Simulation summary

formula & space group & functional & result \\
\hline
Cs₃ZnCl₅ & I4/mcm, no. 140 & hybrid DFT (HSE06) & calculated minimum direct band gap 5.79 eV \\
inverse trirutile Cr₂WO₆ & P4₂/mnm, no. 136 & r²SCAN+U & bulk modulus B_0 233 GPa \\